[LAK] monoclinic MgCd3STe3 in Pm (remark: doubtful: it includes the strain energy of another functional's geometry): formation energy = -0.76 eV/atom
[PET-OMat-S (machine-learned potential)] Ga2AsSb in Cm, +3% uniaxial strain along [100], other dimensions held: lowest optical phonon at the zone centre (negative if imaginary) = 47.34 cm⁻¹